First-principles data

At the optB88-vdW level, a (001)-oriented surface of epsilon-Ag$_{3}$Sn (5.3 Å film) shows a γ$_{surf}$ of 0.8 J/m2.

At the PBE level, a carbon dopant on a nitrogen site (C$_{N}$) (site 1 of 2) in β-trisilicon tetranitride (12.5% C) shows a lattice parameter a of 7.818 Å, a unit-cell parameter c of 2.908 Å, a mean dopant–neighbour distance over the 3 closest atoms of 1.846 Å and a per-atom volume change ΔV/V$_{0}$ of 2.574 %.

At the PBEsol level, YScInN3 [I4mm] shows a softest optical mode frequency at q = 0 (negative if unstable) of 108.2 cm⁻¹.

At the HSE06@PBE level, a (110)-oriented surface of NaCl-type caesium iodide (11.1 Å film) shows a calculated VBM–CBM gap of 4.4 eV. Measurements on bulk CsI (Pm-3m) find a band gap of 6.4 eV (host lattice of activated phosphor).